Simulation summary

HSE06 ΔSCF run on amorphous SiO2 with an amorphous HfO2 overlayer, Hf atom (bonded to 6 O at 1.98 to 2.20 Å; 3.7 Å from the defect's centre; 3.5 Å into the amorphous HfO2 from the interface) at interstitial H (charge +1; 4.0 Å into the amorphous HfO2 from the interface) in a stack (remark: atoms' shifts narrowly missed their lab check; one small model of the interface; includes a wider rearrangement of the stack; the frozen core made Hf's shifts 21% too large in test molecules) finished: core-level Hf 4f binding-energy shift (relative to the mean line inside the amorphous HfO2 without the defect) = 0.14 eV